Calculated properties

Task: estimate the DFT-r2SCAN result for an O vacancy near the Al2O3/In-terminated InAs(001) interface (0.2 Å into the InAs from interface 2, the lower cation-terminated (001) face of InAs against Al2O3, at a site bonded to 1 Al + 2 In, Fermi level at the VBM of InAs, against O2 molecules) (remark: one site in one model; includes a wider rearrangement of the stack; not converged with the cell's size; an unsure charge correction; not checked against measurements).
Answer: formation energy (charge +2) 1.63 eV

Q: What does PBEsol on r²SCAN geometries give for one impact of a neutral 50 eV Xe atom on Cl-terminated Si(100)-(2×1) (one Cl per dimer atom) (incident along the normal, aimed at a point 0.1 Å from the highest Si atom, on a line that passes 0.75 Å from Cl 1.9 Å above the top and 0.10 Å from Si at the top, slab at 0 K, at the moment of the greatest force on the projectile) (remark: not checked against measurements; one trajectory, not a mean)?
A: The potential energy (relative to the slab at rest and the projectile far away) is 10.53 eV.

Task: estimate the HSE06 on r²SCAN geometries result for an O atom (bonded to 2 Ga and 1 Zn; 2.78 Å from the defect) at an O vacancy (charge 0; the missing O was bonded to 2 Ga and 1 Zn; nearest metals Ga at 1.5 Å, Ga at 1.7 Å, Zn at 2.6 Å, Zn at 3.2 Å and Ga at 3.6 Å) in amorphous Ga-Zn oxide (Ga:Zn = 2:1) (remark: such values missed their lab check; a learned potential made the glass).
Answer: quadrupole coupling C_Q of ¹⁷O 6.02 MHz

Task: estimate the r²SCAN+rVV10 result for the reaction In-O + H2S → In-SH + H-O of one molecule with one In-O bond in In2O3 glass (at one 2.36 Å bond picked for a low transition state, with the attacked In bonded to 6 O, and the leaving O to 4 In at angles of 93°, 93° and 134° to the bond) (remark: a learned potential made the glass; the molecule falls apart with no barrier).
Answer: calculated gap of the cell at Γ (in the product) 0.79 eV

Q: What does r²SCAN+rVV10 give for MeOH adsorbed on bare WC(0001), ending in W (coverage 1.14 per nm², intact)?
A: The shortest bond from adsorbate O to surface W is 2.26 Å, the largest change in C-O bond length on adsorption is 0.022 Å, the largest change in O-H bond length on adsorption is 0.008 Å and the largest change in C-H bond length on adsorption is -0.005 Å.

Q: What does rev-vdW-DF2//r²SCAN+rVV10 give for the etch step SF6(g) → F (on 1 Zr) + F (on 2 Zr) + SF4 (on 1 Zr), where the SF4 is held only through its F, with no bond from its S to the surface (SF6 breaking its S-F bond) on bare monoclinic ZrO2(-111) (1.33 nm² cell) (remark: not checked against measurements)?
A: The energy of the same dissociation (from the separated reactants to its lowest product found, which may be bonded otherwise than in the equation) is -1.81 eV.

Task: estimate the binary-encounter-Bethe (BEB) theory on G0W0 levels//ωB97X-D3(BJ) result for gaseous GeCl3(StBu) (name: (tert-butanethiolato)trichlorogermane) (remark: not checked against measurements).
Answer: electron-impact ionization rate coefficient (Maxwellian electrons, kT = 2 eV) 5.5e-16 m³/s, electron-impact ionization rate coefficient (Maxwellian electrons, kT = 3 eV) 5.1e-15 m³/s, electron-impact ionization rate coefficient (Maxwellian electrons, kT = 5 eV) 3.7e-14 m³/s and electron-impact ionization rate coefficient (Maxwellian electrons, kT = 10 eV) 2e-13 m³/s

Task: estimate the r²SCAN+rVV10 with HSE06 band edges result for the point defect B_Te in cubic ordered Mg0.75Cd0.25Te [P-43m] (an ordered alloy, in the growth that favours it most, with chemical potentials relative to the elements of -0.04 eV for B and -1.03 eV for Te) (remark: an unsure finite-size correction; not checked against measurements).
Answer: formation energy with Fermi level at valence band top (charge +4) 3.13 eV and formation energy with Fermi level at valence band top (charge -3) 11.89 eV

Task: estimate the DFT-r2SCAN result for vacancy-mediated Rh diffusion in cubic tungsten [Pm-3n] (on W's site, paired with a vacancy of W).
Answer: Bader charge of Rh (in the lowest state) -1.10 e, magnetic moment of Rh (in the lowest state) 0 μB, relaxation volume (in the lowest state) -9.2 Å³ and shortest Rh-W distance (in the lowest state) 2.77 Å

Q: What does TASK give for vacant O site near the boundary between non-crystalline SiO2 and non-crystalline InGaZnO4 (model 2) (0.5 Å into the amorphous InGaZnO4 from interface 1) (remark: one site in one model; one charge is only metastable; the glass itself may hold the carrier; includes a wider rearrangement of the stack; the carrier is trapped on other atoms nearby; the same calculation in HSE06 missed its lab check)?
A: The transition level above valence band of amorphous InGaZnO4 (0/-1) is 2.71 eV.

Q: What does LAK on r²SCAN geometries give for an O atom (bonded to 2 Ga; 3.89 Å from the defect) at an O vacancy (charge +2; the missing O was bonded to 3 Ga; nearest metals Ga at 1.8 Å, Ga at 2.5 Å, Ga at 2.5 Å, Ga at 2.5 Å and Ga at 3.1 Å) in Ga2O3 in the amorphous phase (remark: such values missed their lab check; a learned potential made the glass; includes a lasting rearrangement of the glass)?
A: The quadrupole coupling C_Q of ¹⁷O is 4.51 MHz.

Q: What does ωB97M-V/SMD//B3LYP-D4 give for the Si(OH)3–AsH2 cluster model of As-doped silicon with its Si–As bond cleaved by HF2⁻ in aqueous solution (3 further explicit waters, etchant at 1 mol/L, associative path) (remark: this method missed its lab check)?
A: The Gibbs energy of the second intermediate relative to the separated reactants (with the bond broken and a new group on the center, 25 °C) is 8.9 kJ/mol and the Gibbs energy of the third transition state relative to the separated reactants (H transfer, 25 °C) is 13.4 kJ/mol.

Q: What does r²SCAN+rVV10 give for the band of the O-H stretch of weakly hydrogen-bonded OH bonded to Si (one mode per cell) at the reacting site before the step O-HfCl3* + tBuOH → O-HfCl2(OtBu)* + HCl (earlier: HfCl4 binds at O-H and loses Cl as HCl) on α-cristobalite SiO2(101) surface with 4.9 single silanol groups per nm² (1.6 nm² cell)?
A: The mean length of the stretching bonds is 0.963 Å, the Cartesian force constant between the bond's two atoms (along the bond) is 49.5 eV/Å² and the hydrogen-bond length from H to O is 2.48 Å.

Q: What does r²SCAN+rVV10 give for initially bare 4H-SiC(11-20) after adsorption of 14.9 Cl per nm² (1.07 nm² cell) (remark: a rebuilt layer, which a real surface needn't reach; from a provisional projection)?
A: The mean ICOHP of the intact back bonds to C before the modification (lifted surface Si bonded to 3 Cl of the added atoms) is -9.28 eV and the mean ICOHP of the intact back bonds to C after the modification (lifted surface Si bonded to 3 Cl of the added atoms) is -8.18 eV.

Q: What does r²SCAN on HSE06 geometries give for the point defect Co_Ti in antiferrodistortive strontium titanium oxide (charge +1, spin 1, about C1 symmetry, nucleus: O with 1 Co at 1.85 Å, 1 Ti at 2.14 Å and 4 Sr at 2.69 to 2.76 Å, 1.85 Å from the atom with the most spin) (remark: a lower, rearranged state exists; some of the distortion may be the host's own)?
A: The quadrupole coupling eQVzz/h of ¹⁷O is -9.47 MHz and the net spin on the atom (in its Voronoi cell) is -0.040 electrons.

Task: estimate the DFT-r2SCAN result for the recoil ejection of Cl from the surface of rearranged form of bare monoclinic HfO2(001), then modified (added HCl: 0.9 per nm²) (kick along the outward normal to the Cl atom, which has 2 Cl-Hf bonds to the surface and lies 0.86 Å below the highest atom, 1.06 nm² cell at 0 K).
Answer: mean length of its Cl-Hf bonds to the surface (before the kick) 2.65 Å, Bader charge of the kicked Cl (before the kick) -0.71 e and mean Bader charge of the Hf bonded to it (before the kick) 2.59 e